DFT results

Ti3Se2S4 (No. 12) | r2SCAN | volumetric mass density 3.71 g cm⁻³ | energy above the convex hull of competing phases 4 meV per atom | atomisation energy per atom 4.87 eV atom⁻¹
Cs3GaWO6 (No. 2) | r2SCAN | electronic part of the relative permittivity (ε_el) 2.57 | lowest optical phonon frequency at Γ 17 cm-1 | highest phonon frequency at Γ with the non-analytical term correction 931 cm-1
huanzalaite (magnesium wolframate) | the Bethe-Salpeter equation (on r2SCAN's bands, from G0W0's gap) | calculated first bright exciton energy (based on the G0W0 gap) 4.40 eV
NaLi2Si (No. 166) | r2SCAN | magnetization M 0.0 Bohr magnetons per atom
CaB2C4 (Amm2) | a calculation of effective masses (r2SCAN on HSE06's structure, without spin-orbit coupling) | average hole effective mass 0.31 m_e | electron effective mass for density of states calculations 0.13 m_e | m*_e along the lightest axis 0.06 m_e | largest principal value of the conduction-band effective mass tensor 0.36 m_e | energy of the next band above the CBM at the same k-point, relative to the CBM 1.75 eV | hole DOS mass 0.59 m_e
ZrAsBr (No. 59) | r2SCAN+D4 | minimum splitting between the top two valence bands near the VBM 0.00 eV | m_h* along the lightest direction 0.13 m_e | largest principal effective mass of holes 3.55 m_e | energy separation between the highest and second-highest valence bands at the VBM k-point 0.02 eV | average in-plane m_h* 0.19 m_e
Ba2HfGeO6 (No. 225) | r2SCAN | formation enthalpy -3.0 eV atom⁻¹
Hg3HfTe2F6 (No. 164) | r2SCAN+rVV10 (remark: without LO-TO splitting) | highest optical phonon frequency at Γ 596 cm-1
ruarsite (RuAsS) (No. 14) | r2SCAN | formation enthalpy -0.6 eV atom⁻¹
AlWO4 (C2/m) | r2SCAN+rVV10 with independent particles and HSE06's gap | IPA optical dielectric constant 5.37 | photovoltaic efficiency limit for an absorber thickness of 500 nm 9.6 % | linear absorption coefficient at a wavelength of 589 nm 0.00 per μm
RbK2Cu3P2 (No. 166) | r2SCAN | formation enthalpy -0.4 eV atom⁻¹
Pb2MgMoO6 (No. 146) | r2SCAN (remark: without LO-TO splitting) | highest optical phonon frequency at Γ 788 cm-1